Relaxed structures from a DFT study of interstitial S at the 1/2⟨110⟩ edge dislocation in Ag (Fm-3m)

They can include metastable forms and reference structures, such as a clean host or a free molecule. Learned potentials proposed many of the starting structures, and made any amorphous part.

The host after the guest has left (Ag744), relaxed in PBEsol with the first 494 atoms held:
744
Lattice="44.7243 0 0 0.0742 28.0606 2.4825 0 0 9.93" pbc="T T T"
Ag 2.851 1.278 0.74
Ag 17.828 1.309 0.727
Ag 5.831 1.37 0.713
Ag 8.823 1.406 0.7
Ag 11.834 1.407 0.698
Ag 14.84 1.382 0.706
Ag 21.371 8.113 0.733
Ag 38.652 0.923 0.821
Ag 41.619 1.02 0.801
Ag 44.594 1.149 0.772
Ag 2.205 8.219 0.763
Ag 18.615 8.267 0.823
Ag 4.942 8.344 0.886
Ag 15.89 8.344 0.969
Ag 7.666 8.354 1.034
Ag 10.408 8.318 1.119
Ag 13.159 8.323 1.093
Ag 7.291 3.689 1.427
Ag 10.323 3.689 1.405
Ag 13.361 3.683 1.412
Ag 16.388 3.652 1.448
Ag 1.283 3.509 1.516
Ag 19.396 3.549 1.497
Ag 4.277 3.631 1.471
Ag 28.517 10.221 1.529
Ag 31.339 10.193 1.513
Ag 34.165 10.188 1.512
Ag 36.99 10.206 1.524
Ag 39.812 10.262 1.542
Ag 37.128 3.201 1.586
Ag 40.073 3.27 1.574
Ag 43.03 3.377 1.551
Ag 25.702 10.288 1.553
Ag 22.903 10.407 1.585
Ag 42.62 10.367 1.566
Ag 0.684 10.513 1.605
Ag 20.121 10.562 1.635
Ag 39.712 17.345 1.584
Ag 3.462 10.659 1.667
Ag 6.243 10.733 1.748
Ag 17.342 10.686 1.708
Ag 42.49 17.479 1.653
Ag 0.55 17.631 1.697
Ag 3.353 17.748 1.724
Ag 6.171 17.817 1.743
Ag 14.646 17.824 1.748
Ag 17.464 17.769 1.726
Ag 9.02 10.729 1.817
Ag 11.79 10.718 1.832
Ag 14.562 10.723 1.789
Ag 8.997 17.844 1.758
Ag 11.822 17.844 1.761
Ag 8.808 5.973 2.09
Ag 11.844 5.965 2.076
Ag 14.892 5.957 2.115
Ag 17.975 5.896 2.209
Ag 5.738 5.956 2.161
Ag 41.464 5.625 2.344
Ag 23.972 5.651 2.331
Ag 44.409 5.737 2.311
Ag 21.005 5.773 2.288
Ag 2.676 5.865 2.253
Ag 32.726 5.492 2.366
Ag 35.631 5.503 2.367
Ag 38.542 5.545 2.361
Ag 35.565 12.558 2.35
Ag 38.371 12.588 2.378
Ag 41.173 12.672 2.41
Ag 43.964 12.809 2.443
Ag 7.437 27.154 2.445
Ag 10.408 27.176 2.444
Ag 13.383 27.163 2.445
Ag 21.567 12.853 2.458
Ag 2.026 12.96 2.481
Ag 18.78 12.996 2.5
Ag 4.818 13.067 2.527
Ag 40.976 19.775 2.482
Ag 40.269 26.726 2.541
Ag 43.249 26.849 2.509
Ag 1.503 26.981 2.479
Ag 4.472 27.089 2.455
Ag 16.354 27.112 2.452
Ag 7.614 13.105 2.576
Ag 10.404 13.104 2.605
Ag 13.193 13.098 2.594
Ag 15.985 13.076 2.55
Ag 43.745 19.926 2.555
Ag 1.839 20.052 2.575
Ag 4.688 20.14 2.578
Ag 7.549 20.188 2.581
Ag 10.413 20.203 2.584
Ag 13.275 20.193 2.583
Ag 16.134 20.155 2.579
Ag 1.36 1.215 3.238
Ag 4.34 1.331 3.207
Ag 7.325 1.394 3.187
Ag 10.328 1.41 3.181
Ag 13.339 1.399 3.183
Ag 16.335 1.353 3.197
Ag 31.307 7.837 3.17
Ag 34.17 7.833 3.171
Ag 25.595 7.933 3.179
Ag 28.447 7.867 3.174
Ag 37.033 7.854 3.174
Ag 39.893 7.911 3.177
Ag 22.768 8.042 3.195
Ag 42.737 8.008 3.181
Ag 0.821 8.142 3.21
Ag 39.749 14.986 3.238
Ag 40.134 0.966 3.295
Ag 43.105 1.082 3.269
Ag 19.987 8.192 3.252
Ag 3.578 8.291 3.299
Ag 42.539 15.107 3.282
Ag 0.601 15.26 3.319
Ag 17.251 8.322 3.375
Ag 6.304 8.363 3.445
Ag 3.395 15.386 3.351
Ag 17.415 15.407 3.36
Ag 6.198 15.457 3.383
Ag 9.004 15.478 3.409
Ag 11.808 15.476 3.415
Ag 14.612 15.46 3.395
Ag 0.195 22.325 3.434
Ag 3.134 22.431 3.405
Ag 6.052 22.502 3.391
Ag 8.961 22.537 3.387
Ag 11.866 22.54 3.388
Ag 14.774 22.515 3.392
Ag 14.527 8.338 3.522
Ag 41.941 22.197 3.485
Ag 9.034 8.334 3.572
Ag 11.785 8.315 3.603
Ag 5.781 3.67 3.93
Ag 8.806 3.692 3.894
Ag 11.843 3.686 3.887
Ag 14.876 3.675 3.91
Ag 41.549 3.32 4.047
Ag 44.516 3.442 4.017
Ag 20.892 3.481 4.002
Ag 2.778 3.575 3.977
Ag 17.894 3.609 3.955
Ag 27.108 10.249 4.022
Ag 29.928 10.204 4.002
Ag 32.752 10.188 3.993
Ag 35.578 10.193 3.999
Ag 38.402 10.228 4.015
Ag 24.3 10.341 4.05
Ag 41.218 10.309 4.035
Ag 38.599 3.23 4.064
Ag 44.016 10.436 4.065
Ag 21.511 10.482 4.09
Ag 2.073 10.59 4.115
Ag 41.101 17.405 4.104
Ag 18.733 10.634 4.151
Ag 4.852 10.708 4.189
Ag 15.952 10.715 4.233
Ag 43.88 17.557 4.16
Ag 1.949 17.695 4.195
Ag 4.76 17.789 4.216
Ag 7.584 17.835 4.234
Ag 10.41 17.846 4.244
Ag 13.234 17.837 4.239
Ag 16.056 17.802 4.22
Ag 43.327 24.556 4.23
Ag 1.575 24.684 4.197
Ag 4.529 24.784 4.176
Ag 7.472 24.844 4.168
Ag 16.298 24.805 4.175
Ag 10.412 24.866 4.168
Ag 13.353 24.854 4.169
Ag 7.633 10.738 4.27
Ag 10.406 10.721 4.314
Ag 13.175 10.72 4.3
Ag 40.337 24.427 4.273
Ag 16.433 5.937 4.64
Ag 7.278 5.972 4.6
Ag 10.327 5.968 4.559
Ag 13.363 5.963 4.571
Ag 19.499 5.839 4.736
Ag 4.199 5.92 4.693
Ag 34.178 5.494 4.849
Ag 37.086 5.52 4.848
Ag 25.441 5.602 4.827
Ag 40.001 5.581 4.837
Ag 22.495 5.708 4.795
Ag 42.932 5.678 4.812
Ag 1.173 5.801 4.769
Ag 36.968 12.568 4.845
Ag 39.773 12.623 4.877
Ag 42.57 12.736 4.909
Ag 0.633 12.886 4.944
Ag 2.988 27.04 4.948
Ag 5.954 27.127 4.931
Ag 14.869 27.143 4.93
Ag 17.839 27.069 4.942
Ag 8.922 27.17 4.926
Ag 11.896 27.174 4.927
Ag 20.174 12.93 4.96
Ag 3.421 13.022 4.986
Ag 17.383 13.045 5.007
Ag 6.216 13.094 5.035
Ag 42.354 19.851 5.01
Ag 41.759 26.784 5.008
Ag 44.739 26.916 4.976
Ag 9.01 13.107 5.078
Ag 11.798 13.101 5.087
Ag 14.588 13.092 5.058
Ag 0.425 19.994 5.052
Ag 3.261 20.101 5.06
Ag 6.118 20.168 5.062
Ag 8.981 20.199 5.065
Ag 11.844 20.201 5.067
Ag 14.705 20.178 5.064
Ag 44.594 1.149 5.736
Ag 2.851 1.278 5.705
Ag 17.828 1.309 5.692
Ag 5.831 1.37 5.678
Ag 8.823 1.406 5.665
Ag 11.834 1.407 5.663
Ag 14.84 1.382 5.671
Ag 29.877 7.848 5.654
Ag 32.739 7.832 5.652
Ag 35.602 7.84 5.655
Ag 27.019 7.895 5.659
Ag 38.464 7.878 5.658
Ag 24.177 7.982 5.667
Ag 41.318 7.954 5.66
Ag 21.371 8.113 5.698
Ag 44.147 8.07 5.673
Ag 2.206 8.219 5.728
Ag 38.352 14.95 5.695
Ag 41.145 15.039 5.744
Ag 38.651 0.923 5.786
Ag 41.619 1.02 5.766
Ag 18.615 8.267 5.788
Ag 43.932 15.184 5.784
Ag 1.997 15.329 5.818
Ag 4.796 15.429 5.849
Ag 18.814 15.36 5.824
Ag 4.942 8.344 5.851
Ag 15.89 8.344 5.934
Ag 16.013 15.44 5.86
Ag 7.601 15.472 5.88
Ag 10.407 15.479 5.898
Ag 13.21 15.471 5.89
Ag 43.437 22.262 5.939
Ag 1.668 22.382 5.9
Ag 4.594 22.471 5.879
Ag 7.507 22.523 5.871
Ag 10.414 22.542 5.87
Ag 13.32 22.531 5.872
Ag 16.231 22.489 5.879
Ag 7.666 8.354 5.999
Ag 40.428 22.137 6.005
Ag 10.408 8.318 6.084
Ag 13.159 8.323 6.058
Ag 4.277 3.631 6.436
Ag 7.291 3.689 6.392
Ag 10.324 3.689 6.37
Ag 13.361 3.683 6.378
Ag 16.388 3.652 6.413
Ag 40.073 3.27 6.54
Ag 43.03 3.377 6.516
Ag 1.283 3.509 6.481
Ag 19.396 3.549 6.462
Ag 28.517 10.221 6.494
Ag 31.34 10.193 6.478
Ag 34.165 10.188 6.477
Ag 36.99 10.206 6.489
Ag 25.702 10.289 6.518
Ag 39.812 10.262 6.507
Ag 42.62 10.367 6.531
Ag 39.712 17.345 6.549
Ag 37.128 3.201 6.55
Ag 22.903 10.407 6.55
Ag 0.684 10.512 6.57
Ag 20.121 10.562 6.6
Ag 3.462 10.659 6.632
Ag 42.49 17.479 6.618
Ag 8.942 24.859 6.65
Ag 6.243 10.733 6.713
Ag 17.343 10.687 6.673
Ag 0.55 17.631 6.662
Ag 3.353 17.748 6.689
Ag 6.171 17.817 6.708
Ag 8.997 17.844 6.723
Ag 11.822 17.844 6.725
Ag 14.646 17.824 6.713
Ag 17.464 17.769 6.691
Ag 41.834 24.489 6.733
Ag 0.092 24.622 6.695
Ag 3.054 24.738 6.667
Ag 6.001 24.819 6.653
Ag 14.825 24.834 6.654
Ag 11.883 24.864 6.651
Ag 9.02 10.73 6.781
Ag 11.79 10.718 6.797
Ag 14.563 10.723 6.754
Ag 11.843 5.965 7.041
Ag 5.738 5.956 7.126
Ag 8.807 5.973 7.055
Ag 14.893 5.957 7.08
Ag 2.676 5.865 7.218
Ag 17.974 5.896 7.174
Ag 32.726 5.492 7.331
Ag 35.631 5.503 7.332
Ag 38.542 5.546 7.326
Ag 41.464 5.625 7.309
Ag 23.972 5.651 7.296
Ag 44.409 5.737 7.276
Ag 21.005 5.773 7.252
Ag 35.565 12.558 7.314
Ag 38.371 12.589 7.343
Ag 41.173 12.673 7.375
Ag 43.964 12.809 7.408
Ag 21.567 12.853 7.423
Ag 2.026 12.96 7.446
Ag 40.976 19.775 7.447
Ag 1.503 26.981 7.444
Ag 4.472 27.089 7.42
Ag 16.354 27.112 7.416
Ag 7.437 27.154 7.41
Ag 10.408 27.176 7.409
Ag 13.383 27.163 7.411
Ag 18.78 12.996 7.465
Ag 4.818 13.067 7.492
Ag 7.614 13.105 7.541
Ag 15.985 13.076 7.515
Ag 43.745 19.926 7.52
Ag 1.839 20.052 7.54
Ag 4.688 20.14 7.543
Ag 7.549 20.188 7.546
Ag 10.413 20.203 7.549
Ag 13.275 20.193 7.548
Ag 16.134 20.155 7.544
Ag 40.269 26.726 7.506
Ag 43.249 26.849 7.474
Ag 10.404 13.104 7.57
Ag 13.192 13.098 7.559
Ag 10.327 1.41 8.146
Ag 13.339 1.398 8.148
Ag 31.307 7.837 8.135
Ag 34.17 7.833 8.136
Ag 25.595 7.933 8.144
Ag 28.447 7.867 8.139
Ag 37.033 7.854 8.139
Ag 39.893 7.911 8.141
Ag 42.737 8.008 8.146
Ag 43.105 1.082 8.234
Ag 1.36 1.215 8.203
Ag 4.34 1.331 8.172
Ag 7.325 1.394 8.152
Ag 16.335 1.353 8.162
Ag 22.768 8.043 8.16
Ag 0.821 8.142 8.175
Ag 19.987 8.192 8.217
Ag 39.749 14.986 8.203
Ag 42.539 15.107 8.247
Ag 40.134 0.966 8.26
Ag 3.578 8.291 8.264
Ag 17.251 8.322 8.34
Ag 0.601 15.26 8.284
Ag 3.395 15.386 8.316
Ag 17.414 15.407 8.325
Ag 6.198 15.457 8.348
Ag 6.304 8.363 8.41
Ag 9.004 15.478 8.374
Ag 11.808 15.476 8.38
Ag 14.612 15.46 8.36
Ag 41.941 22.198 8.45
Ag 0.196 22.325 8.399
Ag 3.134 22.43 8.37
Ag 6.052 22.502 8.356
Ag 8.961 22.537 8.352
Ag 11.866 22.54 8.353
Ag 14.774 22.515 8.357
Ag 9.034 8.333 8.537
Ag 14.527 8.338 8.487
Ag 11.785 8.315 8.568
Ag 2.778 3.575 8.942
Ag 17.894 3.609 8.92
Ag 5.782 3.67 8.895
Ag 8.805 3.692 8.86
Ag 11.843 3.686 8.852
Ag 14.877 3.675 8.874
Ag 38.599 3.23 9.029
Ag 41.55 3.319 9.012
Ag 44.516 3.442 8.982
Ag 20.893 3.481 8.967
Ag 27.108 10.249 8.987
Ag 29.928 10.204 8.967
Ag 32.752 10.188 8.958
Ag 35.578 10.193 8.964
Ag 38.402 10.228 8.98
Ag 24.3 10.341 9.015
Ag 41.218 10.309 9
Ag 44.016 10.436 9.03
Ag 21.51 10.483 9.055
Ag 2.073 10.59 9.08
Ag 18.732 10.634 9.116
Ag 41.101 17.405 9.068
Ag 43.88 17.557 9.124
Ag 4.529 24.783 9.141
Ag 7.472 24.844 9.133
Ag 16.298 24.805 9.14
Ag 10.413 24.866 9.133
Ag 13.353 24.854 9.134
Ag 4.852 10.708 9.154
Ag 7.633 10.737 9.235
Ag 15.952 10.715 9.198
Ag 1.949 17.695 9.159
Ag 4.761 17.789 9.18
Ag 7.584 17.835 9.198
Ag 10.41 17.847 9.208
Ag 13.234 17.837 9.203
Ag 16.056 17.802 9.184
Ag 40.337 24.427 9.238
Ag 43.327 24.556 9.195
Ag 1.575 24.684 9.162
Ag 10.405 10.721 9.279
Ag 13.175 10.721 9.265
Ag 10.328 5.968 9.524
Ag 13.363 5.963 9.535
Ag 16.434 5.937 9.606
Ag 7.278 5.973 9.566
Ag 1.173 5.801 9.734
Ag 19.5 5.839 9.701
Ag 4.199 5.92 9.658
Ag 34.178 5.494 9.814
Ag 37.086 5.52 9.813
Ag 25.441 5.602 9.792
Ag 40.001 5.581 9.802
Ag 22.495 5.708 9.76
Ag 42.932 5.678 9.777
Ag 36.968 12.568 9.81
Ag 39.773 12.623 9.842
Ag 42.57 12.736 9.874
Ag 0.633 12.886 9.909
Ag 20.174 12.93 9.925
Ag 44.739 26.916 9.94
Ag 2.988 27.04 9.912
Ag 5.954 27.127 9.895
Ag 14.869 27.143 9.894
Ag 17.839 27.069 9.906
Ag 8.921 27.17 9.89
Ag 11.896 27.174 9.892
Ag 3.421 13.022 9.951
Ag 17.383 13.045 9.972
Ag 6.216 13.094 10
Ag 9.01 13.106 10.043
Ag 14.588 13.092 10.023
Ag 42.354 19.851 9.974
Ag 0.425 19.994 10.016
Ag 3.261 20.101 10.024
Ag 6.118 20.168 10.026
Ag 8.981 20.199 10.029
Ag 11.844 20.201 10.031
Ag 14.705 20.178 10.028
Ag 41.759 26.784 9.972
Ag 11.798 13.101 10.052
Ag 29.877 7.848 10.619
Ag 32.739 7.832 10.617
Ag 35.602 7.84 10.62
Ag 27.019 7.895 10.624
Ag 38.464 7.878 10.623
Ag 24.177 7.982 10.632
Ag 41.318 7.954 10.625
Ag 44.147 8.07 10.638
Ag 38.352 14.95 10.66
Ag 41.145 15.039 10.708
Ag 43.932 15.184 10.748
Ag 1.997 15.329 10.782
Ag 4.796 15.429 10.813
Ag 16.014 15.439 10.824
Ag 18.814 15.36 10.788
Ag 7.601 15.472 10.844
Ag 4.595 22.471 10.843
Ag 7.507 22.523 10.835
Ag 10.414 22.542 10.834
Ag 13.32 22.531 10.836
Ag 16.231 22.489 10.843
Ag 10.406 15.479 10.862
Ag 13.21 15.471 10.854
Ag 43.437 22.262 10.903
Ag 1.668 22.382 10.864
Ag 40.428 22.137 10.969
Ag 3.054 24.739 11.631
Ag 6.002 24.819 11.617
Ag 14.825 24.834 11.618
Ag 8.943 24.859 11.614
Ag 11.883 24.864 11.615
Ag 41.834 24.489 11.697
Ag 0.092 24.622 11.659
Ag 26.768 0.944 0.816
Ag 29.738 0.88 0.825
Ag 32.712 0.858 0.827
Ag 35.686 0.87 0.827
Ag 23.794 1.052 0.792
Ag 20.812 1.187 0.76
Ag 22.384 3.413 1.539
Ag 28.304 3.214 1.581
Ag 31.247 3.175 1.585
Ag 34.188 3.17 1.586
Ag 25.353 3.295 1.567
Ag 25.832 17.373 1.585
Ag 23.054 17.515 1.652
Ag 20.268 17.664 1.696
Ag 32.774 19.719 2.148
Ag 30.026 19.702 2.204
Ag 35.521 19.691 2.204
Ag 32.761 12.556 2.338
Ag 27.301 19.697 2.345
Ag 38.247 19.675 2.344
Ag 29.819 5.511 2.363
Ag 26.905 5.562 2.354
Ag 27.154 12.61 2.386
Ag 29.958 12.569 2.353
Ag 24.356 12.707 2.422
Ag 24.571 19.807 2.48
Ag 25.29 26.754 2.534
Ag 22.305 26.885 2.501
Ag 19.326 27.015 2.47
Ag 21.802 19.96 2.55
Ag 18.983 20.08 2.572
Ag 31.276 26.629 2.571
Ag 34.289 26.624 2.572
Ag 37.288 26.649 2.564
Ag 28.276 26.665 2.56
Ag 19.32 1.252 3.226
Ag 28.582 14.949 3.192
Ag 31.374 14.934 3.154
Ag 34.162 14.928 3.152
Ag 36.954 14.932 3.188
Ag 25.788 15.013 3.243
Ag 28.252 0.907 3.305
Ag 31.225 0.865 3.309
Ag 34.2 0.86 3.31
Ag 37.169 0.891 3.308
Ag 25.282 0.993 3.288
Ag 22.304 1.118 3.26
Ag 22.998 15.145 3.287
Ag 20.211 15.298 3.324
Ag 20.629 22.358 3.429
Ag 17.692 22.455 3.403
Ag 23.608 22.231 3.479
Ag 26.657 22.116 3.566
Ag 38.896 22.091 3.57
Ag 29.737 22.072 3.652
Ag 32.778 22.068 3.678
Ag 35.819 22.06 3.653
Ag 32.772 17.315 3.92
Ag 35.543 17.3 3.949
Ag 23.871 3.349 4.037
Ag 27.222 17.331 4.027
Ag 30.001 17.311 3.95
Ag 38.321 17.309 4.024
Ag 26.83 3.249 4.058
Ag 29.776 3.19 4.066
Ag 32.718 3.168 4.068
Ag 35.658 3.181 4.069
Ag 24.443 17.438 4.104
Ag 21.663 17.594 4.159
Ag 18.868 17.723 4.194
Ag 22.225 24.59 4.223
Ag 19.252 24.715 4.191
Ag 31.261 24.349 4.345
Ag 34.299 24.343 4.346
Ag 28.231 24.368 4.315
Ag 37.328 24.351 4.318
Ag 25.218 24.456 4.266
Ag 31.398 19.716 4.644
Ag 34.15 19.71 4.645
Ag 28.363 5.532 4.842
Ag 31.273 5.498 4.847
Ag 31.36 12.56 4.825
Ag 34.163 12.555 4.823
Ag 28.662 19.689 4.752
Ag 36.886 19.673 4.751
Ag 28.556 12.584 4.851
Ag 25.754 12.651 4.886
Ag 22.961 12.776 4.922
Ag 25.939 19.738 4.902
Ag 39.609 19.71 4.901
Ag 23.193 19.885 5.006
Ag 20.397 20.026 5.047
Ag 26.782 26.702 5.031
Ag 38.779 26.68 5.036
Ag 23.798 26.816 5
Ag 20.815 26.952 4.967
Ag 17.561 20.123 5.058
Ag 29.774 26.642 5.05
Ag 32.783 26.625 5.055
Ag 35.791 26.631 5.052
Ag 32.768 14.931 5.63
Ag 35.557 14.927 5.649
Ag 20.812 1.187 5.725
Ag 29.979 14.938 5.652
Ag 27.185 14.972 5.7
Ag 24.392 15.073 5.749
Ag 26.768 0.944 5.781
Ag 29.738 0.88 5.79
Ag 32.713 0.858 5.792
Ag 35.686 0.871 5.793
Ag 23.794 1.052 5.757
Ag 21.605 15.224 5.788
Ag 22.112 22.297 5.933
Ag 19.157 22.411 5.896
Ag 25.122 22.168 6
Ag 28.2 22.085 6.098
Ag 37.354 22.066 6.1
Ag 31.262 22.07 6.154
Ag 34.295 22.064 6.155
Ag 31.387 17.315 6.41
Ag 34.157 17.309 6.41
Ag 28.304 3.214 6.546
Ag 25.353 3.295 6.532
Ag 22.385 3.413 6.503
Ag 28.613 17.313 6.468
Ag 36.931 17.296 6.466
Ag 31.247 3.175 6.55
Ag 34.188 3.17 6.552
Ag 25.832 17.373 6.55
Ag 23.054 17.515 6.617
Ag 20.268 17.664 6.661
Ag 23.719 24.521 6.726
Ag 20.736 24.656 6.688
Ag 17.773 24.765 6.664
Ag 32.781 24.346 6.832
Ag 35.816 24.342 6.818
Ag 26.721 24.402 6.773
Ag 29.744 24.353 6.816
Ag 38.836 24.379 6.778
Ag 32.774 19.719 7.113
Ag 30.027 19.702 7.169
Ag 35.521 19.691 7.169
Ag 29.819 5.511 7.328
Ag 26.905 5.562 7.319
Ag 29.958 12.569 7.318
Ag 32.761 12.556 7.303
Ag 27.301 19.697 7.31
Ag 38.247 19.675 7.309
Ag 27.154 12.611 7.351
Ag 24.356 12.707 7.387
Ag 24.571 19.807 7.445
Ag 19.326 27.015 7.435
Ag 21.802 19.96 7.515
Ag 18.983 20.08 7.537
Ag 31.277 26.63 7.537
Ag 34.289 26.625 7.538
Ag 37.287 26.649 7.529
Ag 28.276 26.665 7.525
Ag 25.29 26.754 7.499
Ag 22.306 26.884 7.465
Ag 31.374 14.934 8.119
Ag 34.162 14.928 8.117
Ag 22.304 1.118 8.224
Ag 19.32 1.252 8.191
Ag 28.582 14.949 8.157
Ag 36.954 14.932 8.153
Ag 25.787 15.013 8.208
Ag 28.253 0.906 8.27
Ag 31.224 0.864 8.274
Ag 34.2 0.86 8.275
Ag 37.169 0.891 8.273
Ag 25.282 0.993 8.253
Ag 22.998 15.146 8.252
Ag 20.211 15.298 8.289
Ag 23.608 22.231 8.444
Ag 20.629 22.358 8.394
Ag 17.692 22.455 8.368
Ag 26.653 22.117 8.53
Ag 38.896 22.091 8.535
Ag 29.736 22.072 8.617
Ag 32.778 22.068 8.643
Ag 35.819 22.06 8.618
Ag 30.001 17.311 8.915
Ag 32.772 17.315 8.885
Ag 35.543 17.3 8.914
Ag 26.83 3.249 9.023
Ag 29.776 3.19 9.031
Ag 32.718 3.168 9.033
Ag 35.658 3.181 9.034
Ag 23.871 3.349 9.002
Ag 27.222 17.331 8.991
Ag 38.321 17.309 8.989
Ag 24.443 17.438 9.069
Ag 21.663 17.594 9.124
Ag 18.868 17.723 9.159
Ag 25.217 24.456 9.232
Ag 22.225 24.59 9.187
Ag 19.252 24.715 9.157
Ag 31.261 24.348 9.31
Ag 34.299 24.343 9.311
Ag 28.229 24.368 9.28
Ag 37.329 24.351 9.283
Ag 31.398 19.715 9.609
Ag 34.15 19.71 9.61
Ag 28.662 19.688 9.716
Ag 36.886 19.673 9.716
Ag 28.363 5.532 9.807
Ag 31.273 5.498 9.812
Ag 28.556 12.584 9.816
Ag 31.36 12.56 9.79
Ag 34.163 12.555 9.788
Ag 25.754 12.651 9.851
Ag 22.961 12.776 9.887
Ag 25.939 19.739 9.867
Ag 39.609 19.71 9.866
Ag 20.815 26.952 9.932
Ag 23.193 19.886 9.971
Ag 20.397 20.026 10.012
Ag 17.561 20.123 10.023
Ag 29.773 26.642 10.015
Ag 32.783 26.624 10.02
Ag 35.791 26.631 10.017
Ag 26.782 26.702 9.996
Ag 38.779 26.68 10.001
Ag 23.798 26.817 9.965
Ag 29.979 14.938 10.617
Ag 32.768 14.931 10.595
Ag 35.557 14.927 10.614
Ag 27.185 14.972 10.665
Ag 24.392 15.072 10.714
Ag 21.605 15.224 10.753
Ag 22.112 22.297 10.898
Ag 19.157 22.411 10.861
Ag 25.121 22.168 10.965
Ag 28.197 22.083 11.061
Ag 31.26 22.069 11.119
Ag 34.295 22.063 11.119
Ag 37.354 22.066 11.065
Ag 28.613 17.313 11.432
Ag 31.387 17.315 11.375
Ag 34.157 17.309 11.374
Ag 36.931 17.296 11.43
Ag 17.773 24.765 11.629
Ag 26.721 24.402 11.738
Ag 38.836 24.379 11.743
Ag 23.719 24.522 11.69
Ag 20.736 24.656 11.653
Ag 32.78 24.346 11.797
Ag 35.816 24.342 11.783
Ag 29.742 24.352 11.781
